DFT results

Compound; System; Functional; Remark; BDE at 0 K [eV]
F atom loss from gaseous CoF2(OH) to form CoF(OH); -; B2GP-PLYP-D3(BJ)//ωB97X-D3(BJ); "not checked against measurements; an electronic state is unsure"; 3.00
F atom loss from gaseous SnF2Cl to form SnFCl; -; r²SCAN-D4//ωB97X-D3(BJ); not checked against measurements; 2.94
gas-phase dissociation NEt2 → NEt + C2H5; parent molecule: diethylaminyl radical; PBE0-D3(BJ)//ωB97X-D3(BJ); not checked against measurements; 3.08
gas-phase dissociation AlMe(OH) → AlMe + OH; -; PBE0-D3(BJ)//ωB97X-D3(BJ); not checked against measurements; 3.97
gas-phase dissociation PhSH → Ph + SH; parent molecule: benzenethiol; r²SCAN-D4//ωB97X-D3(BJ); not checked against measurements; 3.53
gas-phase dissociation TiCl4(SMe2) → TiCl4 + Me2S; -; r²SCAN-D4//ωB97X-D3(BJ); not checked against measurements; 0.52
the gas-phase dissociation ZrCl4 → ZrCl3 + Cl; -; r²SCAN-D4//ωB97X-D3(BJ); not checked against measurements; 4.94
gas-phase dissociation AlMe(NEt2) → AlMe + NEt2; -; ωB97M-V//ωB97X-D3(BJ); not checked against measurements; 2.16